formula  space group  functional  ΔEf [eV per atom]
Li4HfZrO6  C2, No. 5  DFT (PBE)  -2.8